Computed values

Q: What does r²SCAN+rVV10 give for monoclinic Ni(IO3)2 (P2_1, No. 4)?
A: The density is 5.43 g/cm³, the energy above competing phases is -65 meV/atom and the cohesive energy is 3.35 eV/atom.
In experiments on Ni(IO3)2 (phase not stated), the density is 5.07 g/cm³ (298 K).

Q: What does r2SCAN meta-GGA give for tetragonal FeCoP (P4/nmm, No. 129)?
A: The net moment is 0.0 μB per atom.

Task: estimate the r²SCAN+U result for RbCoCl3 (Pm-3m).
Answer: net moment 0.0 μB per atom

Q: What does r2SCAN meta-GGA give for cubic LiCu3Fe4O12 (Im-3, No. 204) (transition: Curie)?
A: The energy of disordered spins above the order is 190 meV per spin, the share of their size that disordered spins keep is 99 % and the change of pressure as the spins disorder is 0.5 GPa.

Task: estimate the r²SCAN+rVV10 result for orthorhombic YPoCl (Pmmn, No. 59).
Answer: volume 34 Å³ per atom

Q: What does r²SCAN+U give for cubic Fe2GeO4 (Fd-3m, No. 227)?
A: The spin polarisation of a current along its best direction is 0.0 %, the largest altermagnetic splitting is 0.00 eV, the mean altermagnetic splitting is 0.000 eV and the lead of the best altermagnetic order over the best other is -6.0 meV per magnetic atom.

Task: estimate the r²SCAN+U result for orthorhombic CsNiGaF6 (Imma, No. 74).
Answer: density 4.61 g/cm³ and energy above competing phases -28 meV/atom

Q: What does G₀W₀@r²SCAN (with r²SCAN's spin-orbit coupling added) give for monoclinic ordered Cs0.4Li0.6I (C2/m, No. 12)?
A: The calculated least direct gap by G0W0 with spin-orbit coupling is 6.07 eV and the calculated excess of the least direct gap over the band gap by G0W0 with spin-orbit coupling is 0.00 eV.